[HSE06] Sc3As2S (Immm), (100) in-plane biaxial strain of -2%: cell volume per atom = 18.9 Å3/atom
[PBEsol] SrCa3Au4P4 (C2/m): cell volume per atom = 20.8 Å3/atom